Calculated properties

Crystal & Symmetry & Functional & Volume per atom [Å3/atom] \\
\hline
LiWP & Pmmn & r²SCAN & 15.8 \\